Simulation summary

[HSE06 on r2SCAN+rVV10 geometries] Pca2₁ HfO2 with 3.12% Ba on cation sites, compensated by vacancies on 1.56% of O sites, epitaxially strained to the (001) plane of the polar phase at 0% biaxial strain, in its own lowest-energy orientation, single Hf31BaO63 SQS (remark: not checked against measurements): highest filled level relative to the polar Pca21 film's (aligned at the anions) = 0.00 eV, lowest empty level relative to the polar Pca21 film's (aligned at the anions) = 0.00 eV